Calculated properties

Compound & Symmetry & System & Theory & Shortest P-Ni interatomic distance [Å] & Distance from P to the nearest ideal Ni lattice site [Å] \\
\hline
nickel & Fm-3m & interstitial P (P$_{\mathrm{i}}$), ferromagnetic state, most favorable site, P–Ni coordination number 6 & RPBE & 2.06 & 1.78 \\